At the r2SCAN+rVV10 on rescaled rev-vdW-DF2 geometries level, substitutional As at a top-layer Ni site of the Ni-terminated δ-Ni2Si(100) surface (axes chosen so that b < a < c) (remark: the same calculation in rev-vdW-DF2 missed its lab check on pure metals; the clean slab may be magnetic; metastable, as the impurity lies lower away from the site) shows a formation energy of substitutional As on the Ni site relative to AsH3(g) − 3/2 H2(g) and ferromagnetic Ni(s) of -1.01 eV.

According to rev-vdW-DF2, CF adsorbed on Ru(0001), with a quarter layer of O in hcp hollows (2×2) (coverage 0.99 per nm², reacted: split into CO (with O from the surface, on Ru) and F (on Ru), 1 C-F bond opened) (remark: not checked against measurements; other products may be lower) has a reactive chemisorption energy, gas-phase reference (negative = exothermic) of -5.49 eV.

According to r2SCAN, tetragonal Pd5ZnSe in P4/mmm, #123 (r2SCAN-relaxed structure) has a specific Sharvin conductance, (001) plane of 0.306 ×10¹⁵ S/m², a specific Sharvin conductance, (100) plane of 0.230 ×10¹⁵ S/m², a specific Sharvin conductance, (110) plane of 0.231 ×10¹⁵ S/m², a specific Sharvin conductance, (101) plane of 0.254 ×10¹⁵ S/m² and a specific Sharvin conductance, (111) plane of 0.243 ×10¹⁵ S/m².

According to rev-vdW-DF2, tetragonal Zr3Al2 in P42/mnm, #136 has a maximum phonon frequency without LO-TO splitting of 385 cm^-1, a zero-point vibrational energy (ZPVE) of 0.035 eV per atom and a S_vib at 298 K per mole of formula units of 160.0 J/(mol K).

According to r2SCAN molecular dynamics, the recoil ejection of F from the surface of fluorinated α-Al2O3(0001), with 5.1 terminal F and 5.1 bridging F per nm² (F knocked outward at 0° to the surface normal, no atom higher, 1 F-Al bond to the substrate, 1.37 nm² supercell at 0 K) (remark: not checked against measurements) has a threshold recoil energy Eth of 8.01 eV and a threshold recoil energy as a multiple of the removal energy without relaxation of 1.15.

At the LAK level, an O vacancy in a stack of amorphous HfO2 between TiN(111) electrodes with 5.2 more O per nm² (5.5 Å from the electrode's outer plane at interface 1, in the amorphous HfO2, at a site bonded to 4 Hf, 8.6×10¹³ per cm²) (remark: one site in one model) shows an electron transfer to the electrode from the defect (QTAIM/Bader), number of electrons of -0.15.

At the r2SCAN with HSE06 band edges level, Se_O in MgO (remark: a charge may not be stable; an unsure finite-size correction; the carriers may be the host's own; the host's gap may be too narrow) shows a (4+/2+) level relative to the valence band maximum of 0.28 eV and a (4+/2+) level's depth below the conduction band minimum of 6.25 eV.

According to r2SCAN with HSE06 band edges, O_C in monoclinic B4C in Cm, #8 (at the 2a Wyckoff position with 4 B nearest neighbours, average distance 1.56 Å) has a most positive stable charge state of 2 e and a minimum stable charge state of 0.00 e.

At the transition-state theory on r2SCAN+rVV10 level, a single Cu adatom on W(110) with 0.25 ML Ga substituted into the top layer (remark: not checked against measurements; the added element's arrangement is assumed; the prefactor is assumed, and may be tenfold off) shows a surface exchange rate per path for the adatom at 25 °C of 0.0097 s⁻¹, a surface exchange rate per path for the adatom at 100 °C of 6.8 s⁻¹, a surface exchange rate per path for the adatom at 250 °C of 12000 s⁻¹ and a surface exchange rate per path for the adatom at 400 °C of 770000 s⁻¹.

At the HSE06 ΔSCF on r2SCAN geometries level, a Ga atom (with a share of the trapped electrons; neighbours O at 1.86, 1.87 and 1.90 Å; nearest metal In at 2.57 Å; 1.85 Å from the defect) at an O vacancy holding one H (charge -1; as H on metal; the missing O was bonded to 2 In, 1 Ga and 1 Zn; nearest metals Ga at 1.9 Å, Zn at 1.9 Å, In at 2.1 Å, In at 2.3 Å and In at 3.7 Å) in non-crystalline In–Ga–Zn oxide with [In]:[Ga]:[Zn] = 3:1:2 (remark: not checked against measurements; a learned potential made the glass; metals trap two of the electrons, and in HSE06 such forms are almost never as stable as charge +1; without the cell's charged background, about 0.2 eV higher per unit of positive charge) shows a ΔEB(Ga 2p) with respect to the pristine-film Ga average of -0.44 eV.

According to HSE06 on r2SCAN+rVV10 geometries, a free-standing (0001) film of 2 cation layers cut from wurtzite (P63mc) AlN (2×2 cell, with 3 × (F⁻ added on the positive face and H⁺ added on the negative face) per 33 Å² cell) (remark: not checked against measurements) has a surface energy γ (mean of both faces, relative to the crystal and free HF at 0 K) of -0.09 J m⁻² and an energy with respect to bulk wurtzite (P63mc) and gas-phase HF at 0 K of -45.6 meV per cation.

According to transition-state theory on rev-vdW-DF2//r2SCAN+rVV10, the reaction O-H* + MoO2Cl2 → O-MoO2Cl* + HCl at a full inhibitor layer of 1,2,4-triazole (bound by triazole + OH* → C2H2N3* + H2O; 3.4 per nm²), less one molecule per cell, on amorphous SiO2 with 4.1 OH/nm² (A = 1.45 nm², P = 10 Pa) (remark: not checked against measurements; one patch of a glass that a learned potential made; the slab has a lower form; with estimated vibrations) has a log10 of the site-normalized net reaction rate in s⁻¹ at 250 °C, with competing channels neglected of 0.0, a log10 of the site-normalized net reaction rate in s⁻¹ at 400 °C, with competing channels neglected of -0.1 and a log10 of the site-normalized net reaction rate in s⁻¹ at 550 °C, with competing channels neglected of -0.1.

According to r2SCAN+rVV10, initially bare a-InGaZnO4 with 12.0 HF adsorbed per nm² (1.16 nm² surface cell) (remark: a rebuilt layer, which a real surface needn't reach; one patch of a glass that a learned potential made) has a mean Bader charge on the unmodified surface, lifted O bonded to 2 added H of -1.27 e, a post-modification mean Bader charge, lifted surface O bonded to 2 added H of -1.24 e, a ⟨d(O–Zn)⟩ before modification (unbroken back bonds, lifted surface O bound to 2 added H) of 1.866 Å and an average length of the intact O–Zn back bonds after surface modification (lifted surface O bonded to 2 added H) of 1.979 Å.

According to PBEsol, polar orthorhombic (Pca21) Hf0.5Zr0.5O2 with Ca on 3.12% of the cation sites and compensating vacancies on 1.56% of the O sites ((111) film at 0% biaxial strain, one quasi-random Zr16Hf15CaO63 cell, uniform polarization reversal with the polar and spacer layers swapping roles) (remark: the same calculation in r2SCAN+rVV10 missed its lab check; real films switch at far lower fields) has an Ec (intrinsic, max. path slope, forward) of 10.2 MV/cm and an intrinsic coercive field from the maximum slope of the switching path, backward of 9.9 MV/cm.

At the LAK on r2SCAN geometries level, a Ga atom (bonded to 4 O; 3.88 Å from the defect) at an O vacancy (charge +2; the missing O was bonded to 1 In and 3 Zn; nearest metals Zn at 2.2 Å, In at 2.4 Å, Zn at 2.8 Å, Ga at 3.0 Å and Zn at 3.0 Å) in non-crystalline In–Ga–Zn oxide with [In]:[Ga]:[Zn] = 1:3:6 (remark: such values missed their lab check; a learned potential made the glass) shows a ⁷¹Ga quadrupolar coupling constant C_Q of -9.5 MHz.

At the HSE06 level, the vanadium substitutional V_Zr in free-standing ML 1T-ZrSe2 (remark: such sites, shapes and spins missed their lab check) shows a net magnetic moment from spin at q = +2 of 1 Bohr magnetons, a dNN(V–Se), q = +2 of 2.31 Å, a Bader charge of the V atom in charge state +2 of 1.47 e, a net magnetic moment from spin at q = +1 of 2 Bohr magnetons, a dNN(V–Se), q = +1 of 2.44 Å and a Bader charge of the V atom in charge state +1 of 1.39 e.

At the rev-vdW-DF2 level, the elementary step SiHOH* + * → SiOH* + H* on tetragonal WSi2(112) with Si termination (remark: the barrier may be too low, as DFT didn't follow the whole path) shows a transition-state Si–H bond length for the bond being broken of 1.98 Å, a TS imaginary mode frequency with a frozen slab (absolute value) of 332 cm^-1, a net Bader charge of the adsorbate at the transition state of -0.19 e and a ΔE_ZPE‡ for the forward reaction of -0.06 eV.

At the one-shot HSE06 on r2SCAN+rVV10 orbitals and geometries level, a T-phase (P42/nmc) HfO2 (112) film with 8 layers of metal ions and vacuum on both sides (hkl in the 3.6 × 3.6 × 5.2 Å cell setting, 3 H2O/36 Å² adsorbed on each face) (remark: this method missed its lab check; it may have no barrier to the lower form; some molecules are loosely bound and turn easily; sensitive to the arrangement of H; only metastable; the k-mesh can miss a band edge) shows a bulk-referenced ionization potential (average of the two surfaces) of 7.00 eV.

At the r2SCAN+rVV10 level, antipolar o-Hf0.5Zr0.5O2 (Pbca) with 3.12% of cation sites occupied by Al and 3.12% by Ta (fully relaxed Hf15Zr15AlTaO64 supercell, one special quasi-random structure) shows a mean Bader net atomic charge on aluminum of 2.60 e, a mean Bader net atomic charge on hafnium of 2.73 e, a mean Bader net atomic charge on zirconium of 2.69 e, a mean Bader net atomic charge on tantalum of 3.04 e and a mean Bader net atomic charge on oxygen of -1.36 e.

According to rev-vdW-DF2, Pb substituting for Sn in free-standing monolayer 1T-SnS2 (remark: such values missed their lab check) has a (2+/0) level relative to the valence band maximum of -0.35 eV, a (2+/0) level's depth below the conduction band minimum of 1.84 eV and an ε(+2/0) − E_vac of -7.30 eV.

According to PBE0-D3(BJ)//ωB97X-D3(BJ), the gas-phase electron-impact dissociative ionization MoSF + e⁻ → F⁺ + MoS + 2e⁻ (remark: not checked against measurements) has a thermochemical reaction threshold ΔE(0 K) of 22.91 eV.

According to HSE06 ΔSCF on r2SCAN+rVV10 geometries, a surface Si atom (bonded to 3 Si, and to C of the adsorbate; 1.4 Å below the adsorbate-free surface's top heavy atom) beside reacted AlMe2Cl (split into CH3AlClF (with F from the slab, on F) and CH3 (on Si)) on Si(100)-(2×1) with the dangling bond of every dimer atom saturated by one F (surface coverage 0.85 nm⁻²) (remark: its lab check passed, but had no case like this; other products may be lower) has a Si 2p3/2 BE (vs. E_vac of the adsorbate-free surface, one-point calibration to experiment) of 105.84 eV and a Si 2p3/2 binding energy shift relative to the substrate peak of 0.12 eV.

According to optB88-vdW//rev-vdW-DF2, the MoCl(a) → Mo(a) + Cl(a) step on a tetragonal MoSi2(112) slab with Si termination and a pre-existing O adlayer of 12.1 atoms per nm² (surface cell area 1.24 nm²) (remark: the same calculation in rev-vdW-DF2 missed its lab check on clean surfaces' barriers; the layer has a lower arrangement that the search missed; the saddle has no imaginary mode on a rigid slab; the surface itself rearranges; the layer rearranges into a higher form than its reference, and a lower one may exist; may include a further rebuilding of the surface) has a transition-state energy relative to that on the clean surface, both referenced to the gas phase of 1.12 eV.

At the PBEsol + transition-state theory with r2SCAN vibrations level, Al on Ni's site paired with one Ni vacancy in NiAl in Pm-3m (remark: the same calculation in r2SCAN missed its lab check on diffusion in compounds) shows a log10 Dd (Dd in cm²/s, diffusivity of the defect itself, T = 300 °C) of -22.1.